At the PBE level, ScFeGe (#189) (uniaxially strained by +1.6% along [0001]) shows a net spin moment of 0.61 μB/atom.
At the PBE level, ScAl$_3$N$_4$ (#221) shows a bulk modulus of 229 GPa.
At the PBEsol level, Ta2O5 (Pmmn) shows an electron effective mass of 0.41 m₀.
At the LDA level, KSrCO$_3$F (#187) (uniaxially strained by +1.5% along [0001]) shows an electron effective mass of 0.58 m₀.